First-principles data

* orthorhombic CsBi2Cl7 in Cmmm: r2SCAN+rVV10 effective mass of electrons 0.25 mₑ
* cubic Ca6Sn2NH in Fm-3m: r2SCAN effective mass of electrons 0.21 mₑ
* Bi2Se2ICl in P3m1: r2SCAN+rVV10 effective mass of electrons 0.41 mₑ
* triclinic C20H13Cl2N3 in P-1: r2SCAN+rVV10 effective mass of electrons 5.80 mₑ
* Y9Al5S21 in R3: r2SCAN effective mass of electrons 1.90 mₑ
* Ca3Al2P4 in C2/c: r2SCAN effective mass of electrons 0.86 mₑ
* orthorhombic Na2Se·5H2O in Cmcm: r2SCAN+rVV10 effective mass of electrons 0.40 mₑ
* orthorhombic CaAg2O4 in Pbcm: r2SCAN effective mass of electrons 0.99 mₑ
* orthorhombic Cs5TaS4Br2 in Amm2: r2SCAN+rVV10 effective mass of electrons 1.70 mₑ
* tetragonal K7O2IBr2 in I4/mmm: r2SCAN+rVV10 effective mass of electrons 0.45 mₑ
* Mg2Cd2O3(OH)2 in P-3m1: r2SCAN+rVV10 effective mass of electrons 0.37 mₑ
* Rb2NpPu2S6 in C2/m: r2SCAN+rVV10 effective mass of electrons 6.80 mₑ
* trigonal Ni2Al2Se5 in P-3m1: r2SCAN+rVV10 effective mass of electrons 1.80 mₑ
* monoclinic MnPS3 in P2_1/c: r2SCAN effective mass of electrons 2.00 mₑ
* monoclinic LiScGeSe3 in P2_1/m: r2SCAN+rVV10 effective mass of electrons 0.90 mₑ
* tetragonal Cs4OAt2 in I4/mmm: r2SCAN+rVV10 effective mass of electrons 0.33 mₑ